Simulation summary

DFT (PBEsol) run on Ag2CuSbSe4 (No. 82) finished: incompressibility = 59 GPa
vdW-DF3-opt2 run on Mg4S3Te (No. 215) finished: incompressibility = 50 GPa
hybrid DFT (HSE06) run on MgO6Ra2Se (No. 225) finished: incompressibility = 122 GPa
PET-OMAD-S+D3(BJ) (machine-learned potential) run on Y2ScGaN4 (R3m) finished: incompressibility = 188 GPa
DFT (PBEsol) run on Ti3Mo (Amm2) finished: incompressibility = 140 GPa
DFT (PBEsol) run on Ag3Si2 (No. 166) finished: incompressibility = 115 GPa
DFT (r2SCAN) run on Ba3S2Se (No. 164) finished: incompressibility = 43 GPa
PET-OMat-S (machine-learned potential) run on chromium diarsenide (No. 194) finished: incompressibility = 90 GPa
DFT (PBEsol) run on LiSc2O3H (Immm) finished: incompressibility = 168 GPa
rVV10 run on S2Sb3ScSe4 (No. 6) finished: incompressibility = 33 GPa
PET-MAD-S 1.6 (machine-learned potential) run on S6Se2Sn3Ti (No. 166) finished: incompressibility = 46 GPa
SevenNet-l3i5 (machine-learned potential) run on Li2N9Na (No. 12) finished: incompressibility = 34 GPa
rVV10 run on TiSnTaSe6 (P3m1) finished: incompressibility = 38 GPa
DFT (PBEsol) run on NNi6Zn2 (No. 123) finished: incompressibility = 206 GPa
DFT (PBEsol) run on Al2GeS (No. 122) finished: incompressibility = 66 GPa
PET-MAD-S 1.6 (machine-learned potential) run on AsGa2In3Sb4 (No. 160) finished: incompressibility = 46 GPa
DFT (PBEsol) run on CdHg3Te4 (No. 121) finished: incompressibility = 42 GPa
PET-OMat-S (machine-learned potential) run on AsNaS2 (No. 9) finished: incompressibility = 16 GPa
PET-MAD-S 1.6 (machine-learned potential) run on Ca3Hf2ZrSb6 (Cm) finished: incompressibility = 57 GPa
WC run on CdMg3S3Se (No. 25) finished: incompressibility = 57 GPa
DFT (PBEsol) run on Cs5FH4 (No. 166) finished: incompressibility = 12 GPa
PET-MAD-S 1.6 (machine-learned potential) run on AgCu6Ir (No. 123) finished: incompressibility = 150 GPa
DFT (PBEsol) run on Pt2Ta (No. 71) finished: incompressibility = 284 GPa
SevenNet-0 (machine-learned potential) run on AlO6ScY2 (No. 12) finished: incompressibility = 166 GPa
PET-MAD-S 1.6 (machine-learned potential) run on LiN2V (No. 122) finished: incompressibility = 90 GPa
PET-OMat-S (machine-learned potential) run on AlGa2N5Sc2 (No. 160) finished: incompressibility = 202 GPa
DFT (PBEsol) run on MgGdCu2 (Fm-3m) finished: incompressibility = 75 GPa
DFT (PBEsol) run on MgYCu2 (Fm-3m) finished: incompressibility = 78 GPa
DFT (PBEsol) run on AlGaRu3W (No. 139) finished: incompressibility = 248 GPa
MACE-MPA-0 (machine-learned potential) run on MnNi5 (Cmmm) finished: incompressibility = 184 GPa
PET-MAD-S 1.6 (machine-learned potential) run on BiKLaRbSe4 (No. 10) finished: incompressibility = 33 GPa
DFT (PBEsol) run on Al2InNSb2 (No. 44) finished: incompressibility = 68 GPa